First-principles data

Q: What does rev-vdW-DF2 give for a neutral N-site vacancy (site 1 of 2) in Ti5CN4 [C2/m, monoclinic] (vs. pure elements, 30 atoms/cell) (remark: doubtful: it includes the strain energy of another functional's geometry)?
A: The formation enthalpy is 2.93 eV.